amorphous SiO2 with 4.1 OH per nm², Mo(C6H6)2 adsorbed on a full inhibitor layer of acetic acid (bound by AcOH + OH* → C2H3O2* + H2O; 3.4 per nm²), less one molecule per cell,, 1.45 nm² cell, gas at 10 Pa by transition-state theory on HSE06-D3(BJ)//r2SCAN+rVV10 (remark: not checked against measurements; a structure isn't fully relaxed; one patch of a glass that a learned potential made; the slab has a lower form; with estimated vibrations) => base-10 logarithm of the equilibrium fractional coverage of the intact adsorbate at 250 °C, without reactions -7.8